First-principles data

1. an extra W atom in amorphous SiO2, charge +3, Fermi level at mid-gap, mean over cells' lowest sites: DD-PBE0 on r2SCAN geometries (remark: not checked against measurements; a learned potential made the glass) E_sol vs. isolated W atom -0.11 eV
2. single interstitial Be atom in a-Ti37Al27C36, largest interstitial voids as initial sites, relaxed, arithmetic mean over sites: DFT (r2SCAN) (remark: not checked against measurements; a learned potential made the glass; the glass settled further at some sites) solution energy referenced to bulk Be 0.08 eV
3. Ti2N (dititanium nitride) in No. 136, point defect Y_{Ti}, chemical-potential range limited by precipitation of the pure elements or by vacancies forming spontaneously, without other compounds as competing phases: PBEsol on r2SCAN geometries (remark: not checked against measurements) solution energy of Y under Ti-rich conditions, relative to bulk Y 1.99 eV, solution energy of Y under N-rich conditions, relative to bulk Y -0.22 eV
4. IrO2 (iridium oxide) in No. 136, point defect He_{i}, preferred site, He with 6 O and 2 Ir as neighbors, referenced to gas-phase He: RPBE on rescaled r2SCAN geometries (remark: not checked against measurements) solution energy E_sol excluding zero-point energy 2.25 eV, solution energy including r2SCAN zero-point energy 2.36 eV
5. NbN (niobium nitride) in No. 187, point defect Ga_{Nb}, chemical-potential range limited by precipitation of the pure elements or by vacancies forming spontaneously, without other compounds as competing phases: DFT (r2SCAN) (remark: not checked against measurements) solution energy of Ga under Nb-rich conditions, relative to bulk Ga 4.36 eV, solution energy of Ga under N-rich conditions, relative to bulk Ga 1.70 eV
6. Ti2CN in No. 141, point defect Mn_{i}, alloy with an ordered atomic arrangement: PBEsol on r2SCAN geometries (remark: not checked against measurements) solution energy of Mn relative to bulk Mn 6.30 eV
7. RuSi (ruthenium monosilicide) in No. 221, point defect Pd_{Ru}, chemical-potential range limited by precipitation of the pure elements or by vacancies forming spontaneously, without other compounds as competing phases: PBEsol on r2SCAN geometries (remark: not checked against measurements; may not be converged with the cell's size) solution energy of Pd under Ru-rich conditions, relative to bulk Pd 0.91 eV, solution energy of Pd under Si-rich conditions, relative to bulk Pd -0.01 eV
8. Ta4N3 in I4/mmm, interstitial Ir, vacancy-ordered rock-salt structure: RPBE on r2SCAN geometries (remark: not checked against measurements) solution energy of Ir relative to bulk Ir 5.00 eV
9. Ni3Si (trinickel silicide) in No. 221, point defect P_{i}, lowest-energy site, P referenced to PH3 with H2 as by-product: r2SCAN+rVV10 on rescaled r2SCAN geometries (remark: not checked against measurements; the small cell strains the interstitial, raising its energy) solution energy E_sol excluding zero-point energy 2.89 eV, solution energy including r2SCAN zero-point energy 2.73 eV
10. TiTaN2 in I41/amd, interstitial Cd, an ordered alloy: RPBE on r2SCAN geometries (remark: not checked against measurements; it pushes an atom of Ta off its site) solution energy of Cd relative to bulk Cd 11.67 eV
11. single interstitial Rh atom in a-Al2SiO5, q = +3, EF = Eg/2 above the VBM, average of the lowest-energy sites of all cells: DFT (r2SCAN) (remark: not checked against measurements; a learned potential made the glass) solution energy referenced to bulk Rh 6.05 eV, E_sol vs. isolated Rh atom 0.64 eV
12. MoC (molybdenum monocarbide) in No. 187, point defect Zr_{Mo}, chemical-potential range limited by precipitation of the pure elements or by vacancies forming spontaneously, without other compounds as competing phases: RPBE on r2SCAN geometries (remark: not checked against measurements) solution energy of Zr under Mo-rich conditions, relative to bulk Zr 0.80 eV, solution energy of Zr under C-rich conditions, relative to bulk Zr 0.43 eV
13. single interstitial Mn atom in a-InGaZnO4, q = +3, EF = Eg/2 above the VBM, average of the lowest-energy sites of all cells: PBEsol on r2SCAN geometries (remark: not checked against measurements; a learned potential made the glass) solution energy referenced to bulk Mn -3.39 eV, E_sol vs. isolated Mn atom -7.94 eV
14. Ti (titanium) in No. 194, He bound to a monovacancy, 3-fold Ti-coordinated He, vacancy E_f included, He chemical potential set by He gas: DFT (r2SCAN) (remark: not checked against measurements) solution energy E_sol excluding zero-point energy 3.91 eV, solution energy E_sol including zero-point energy 3.97 eV
15. Ni2Al3 in P-3m1, Mo on Ni's site: RPBE on r2SCAN geometries (remark: not checked against measurements) solution energy of Mo relative to bulk Mo and bulk Ni 2.94 eV
16. Ti5Si3 (pentatitanium trisilicide) in No. 193, point defect Hf_{Ti}, most stable of the symmetry-inequivalent sites: RPBE on r2SCAN geometries (remark: not checked against measurements) solution energy of Hf relative to bulk Hf and bulk Ti -0.07 eV